DFT results

[r2SCAN+rVV10] Au2F15Sc3 (Cmmm): density = 4.39 g/cm³, energy above competing phases = 36 meV/atom, cohesive energy = 4.67 eV/atom
[r2SCAN+U+rVV10] Cl11FeMg2Rb4 (Amm2): volume = 27 Å³ per atom
[DFT (PBE)] MgPt2Ru2Ti3 (P4/nmm): calculated band gap = 0.0 eV
[r2SCAN meta-GGA] O3PbRa (Imma): volume = 16 Å³ per atom
[r2SCAN meta-GGA] GeLi2S4Zn (I-4): magnetic moment = 0.0 μB per atom
[diffusion Monte Carlo on cohesion (with LDA's fixed nodes, against r2SCAN+rVV10)] Be11CP6 (R3): correction by diffusion Monte Carlo to the cohesive energy = -0.43 eV per atom
[DFT (PBEsol)] KSb2Zn2 (I4/mmm): logarithmic mean energy of the phonons that couple = 5.0 meV, London penetration depth without defects = 55 nm, coherence length without defects = 5277 nm, product of λ and the phonons' mean square energy = 34 meV²
[r2SCAN+rVV10] Mg3IBr5 (P31m): volume = 28 Å³ per atom
[r2SCAN meta-GGA] Co2Cu3O8 (R3m): calculated band gap = 0.0 eV
[r2SCAN meta-GGA] hcp metallic lithium: formation energy = 0.0 eV per atom
[r2SCAN meta-GGA] B4HfNbRh4 (P1): formation energy = -0.7 eV per atom
[r2SCAN+U] NiHfF6 (R-3): density = 5.16 g/cm³, energy above competing phases = 13 meV/atom
[r2SCAN meta-GGA] diiron arsenide (P4/nmm): density = 7.39 g/cm³, energy above competing phases = 42 meV/atom, cohesive energy = 4.10 eV/atom, states at Fermi level = 0.43 per eV per atom
[r2SCAN meta-GGA] cubic antiperovskite Ca3OSn: magnetic moment = 0.0 μB per atom
[r2SCAN+rVV10] Cl4FeLi (P-42c): largest atomic moment = 3.79 μB, magnetisation = 0.00 T, lead of parallel spins over the best other order = -3 meV per magnetic atom
[DFT (PBEsol)] CsF3OV (P4mm): width of the frontier d band = 1.37 eV, strongest hopping in the frontier d bands = 0.166 eV, dimensions in which the strong hoppings join the ions = 2, spread of the frontier d orbitals' levels = 0.00 eV
[r2SCAN meta-GGA] C14 Laves phase ThMn2 (P63/mmc): magnetic moment = 0.0 μB per atom
[r2SCAN meta-GGA] F4TiTl (Imma): magnetic moment = 0.0 μB per atom
[r2SCAN+U] FeLa2NaO6 (P2_1/c): largest atomic moment = 2.69 μB, magnetisation = 0.00 T, lead of parallel spins over the best other order = -2 meV per magnetic atom
[r2SCAN meta-GGA] As2K3Nb (Ibam): volume = 32 Å³ per atom
[r2SCAN+rVV10] CI2Lu2 (P-4m2): density = 7.68 g/cm³, energy above competing phases = 355 meV/atom, cohesive energy = 4.77 eV/atom, states at Fermi level = 0.15 per eV per atom
[HSE06 hybrid DFT] BaHP (P2_1/m): calculated band gap = 1.4 eV
[DFT (PBE)] GaNbSc (P4/nmm): volume = 20 Å³ per atom
[HSE06 hybrid DFT] Y2Bi2Te5Se (R-3m): calculated least direct gap = 1.30 eV